DFT results

Formula & Symmetry & Method & Result \\
\hline
YRh$_4$In$_3$ intermetallic & P4/mmm & r²SCAN & interband ε2 (3 eV) 13; interband ε2 (5 eV) 8.0 \\
YRh$_4$Ga$_3$ intermetallic & R$\bar{3}$m & r²SCAN & interband ε2 (3 eV) 14; interband ε2 (5 eV) 7.9 \\
radium gadolinium molybdenum oxide Ra$_2$GdMoO$_6$ & I4/mmm & r²SCAN+U & electron effective mass 0.81 electron masses \\
niobium iron boride Nb$_7$Fe$_6$B$_8$ & P6/m & r²SCAN & shear modulus 175 GPa; Young's modulus 420 GPa; Poisson ratio 0.20; density 7.78 g/cm³; hydrostatic bulk modulus 233 GPa; universal anisotropy index 0.08 \\
K2MgU2Te6 & C2/m & r²SCAN+rVV10 & states at the Fermi level per eV per atom of its element (U 6d) 0.045; states at the Fermi level per eV per atom of its element (U 5f) 0.65; states at the Fermi level per eV per atom of its element (Te 5s) 0.003; states at the Fermi level per eV per atom of its element (Te 5p) 0.041 \\
Fe2CoInN & P4/mmm & r²SCAN & field gradient Vzz (Fe) -5.37 ×10²¹ V/m²; field gradient's asymmetry (Fe) 0.78; field gradient Vzz (Co) 1.49 ×10²¹ V/m²; field gradient's asymmetry (Co) 0.00; quadrupole coupling size (Co) 15.1 MHz; highest NQR line (Co) 3.24 MHz \\
Ni$_2$AgZn$_9$ intermetallic & P4/mmm & r²SCAN & reflectance (450 nm) 63 %; reflectance (550 nm) 58 %; reflectance (633 nm) 64 %; reflectance (650 nm) 64 % \\
BaPtGa$_3$ intermetallic & Cmcm & r²SCAN & states at the Fermi level 0.34 per eV per atom \\
K2NdAcO4 & P2/m & r²SCAN & electron density of states mass 1.0 m_e; effective density of conduction states at 300 K 2.7e+19 per cm³; distance to the next conduction band 0.05 eV; hole mass 1.4 m_e; hole density of states mass 1.7 m_e; effective density of valence states at 300 K 5.3e+19 per cm³ \\
silver scandium telluride AgSc$_5$Te$_8$ & F$\bar{4}$3m & r²SCAN+rVV10 & gap slope with pressure -33.8 meV/GPa; theoretical gap slope with log volume 1.75 eV; theoretical least direct gap slope with log volume 1.75 eV; hydrostatic bulk modulus 51.7 GPa \\
manganese gallium selenide MnGaSe$_3$ & C2/m & r²SCAN + spin-orbit coupling & magnetic anisotropy constant 0.30 MJ/m³; magnetic anisotropy energy 0.23 meV per magnetic atom \\
TaSbO$_5$ & P2$_1$/m & r²SCAN & theoretical least direct gap 3.29 eV; theoretical band gap with spin-orbit coupling 3.25 eV \\
LaAl$_4$ intermetallic & I4/mmm & r²SCAN & nearest neighbours (Al–Al) 2.57 Å; nearest neighbours (La–Al) 3.34 Å \\
LaMg$_7$Ag$_5$ intermetallic & Imm2 & r²SCAN & unscreened plasma energy of free electrons 3.83 eV; least unscreened plasma energy over polarisations 3.69 eV; lowest plasmon 9.38 eV; plasmonic quality −ε1/ε2 at 633 nm 1.2; sunlight absorbed by an opaque piece 24 %; daylight through a 10 nm film 35 % \\
Fe$_5$Pd$_2$Pt$_5$ intermetallic & C2/m & r²SCAN & volume 14.2 Å³ per atom \\
Zr$_8$C$_4$O & P$\bar{4}$m2 & r²SCAN & bulk modulus 168 GPa \\